Simulation summary

compound	symmetry	system	theory	lattice contribution to the thermal conductivity [W/(m·K)]	isotopically pure κph [W/(m·K)]	lattice thermal conductivity at a crystallite size of 100 nm [W/(m·K)]	thermal diffusivity of the lattice [mm²/s]	ρc_v [MJ/(m³ K)]	heat-capacity-weighted anharmonic linewidth (% of frequency)
Li3LaBi2	P-3m1	at 600 K	DFT (r2SCAN)	1.5	1.5	1.2	0.89	1.65	7.4